DFT results

r2SCAN+rVV10 predicts that indium(I) iodide in Cmcm, No. 63 has a lowest optical vibration at Γ of 20 cm⁻¹ and a highest vibration at Γ, with the longitudinal shift of 110 cm⁻¹.
r2SCAN+rVV10 gives LiBaP in P6₃/mmc, No. 194 a lowest optical vibration at Γ of 64 cm⁻¹, a highest vibration at Γ, with the longitudinal shift of 397 cm⁻¹ and a mean frequency of the polar vibrations of 126 cm⁻¹.
r2SCAN+rVV10 gives Ba2MgCl6 in P-62m a lowest optical vibration at Γ of 54 cm⁻¹, a highest vibration at Γ, with the longitudinal shift of 261 cm⁻¹ and a mean frequency of the polar vibrations of 72 cm⁻¹.
r2SCAN+D4 gives claudetite I (arsenic trioxide) a lowest optical vibration at Γ of 31 cm⁻¹, a highest vibration at Γ, with the longitudinal shift of 858 cm⁻¹ and a least principal static permittivity of 6.13.
r2SCAN+rVV10 predicts that MgSnGeTe₃ in P3m1, No. 156 has a lowest optical vibration at Γ of 5 cm⁻¹ and a highest vibration at Γ, with the longitudinal shift of 239 cm⁻¹.
r2SCAN+rVV10 gives K₃Cu₃P₂ in Cmcm, No. 63 a lowest optical vibration at Γ of 36 cm⁻¹ and a highest vibration at Γ, with the longitudinal shift of 386 cm⁻¹.
r2SCAN+rVV10 gives K2GeAs2 in Ibam a lowest optical vibration at Γ of 67 cm⁻¹ and a highest vibration at Γ, with the longitudinal shift of 276 cm⁻¹.
r2SCAN+rVV10 predicts that LiSrAs in Pnma has a lowest optical vibration at Γ of 76 cm⁻¹ and a highest vibration at Γ, with the longitudinal shift of 373 cm⁻¹.
r2SCAN+rVV10 predicts that CsRb₂Au₃As₂ in R3̄m, No. 166 has a lowest optical vibration at Γ of 45 cm⁻¹ and a highest vibration at Γ, with the longitudinal shift of 231 cm⁻¹.
r2SCAN+rVV10 predicts that K₂TiO₂F₂ in Fmm2, No. 42 has a lowest optical vibration at Γ of 139 cm⁻¹ and a highest vibration at Γ, with the longitudinal shift of 784 cm⁻¹.
r2SCAN+rVV10 predicts that Rb₂TiOCl₄ in P4mm, No. 99 has a lowest optical vibration at Γ of 70 cm⁻¹, a highest vibration at Γ, with the longitudinal shift of 855 cm⁻¹ and a mean frequency of the polar vibrations of 118 cm⁻¹.
r2SCAN+D4 gives 2H-cadmium iodide in P3̄m1, No. 164 a lowest optical vibration at Γ of 55 cm⁻¹, a highest vibration at Γ, with the longitudinal shift of 148 cm⁻¹ and a least principal static permittivity of 5.04.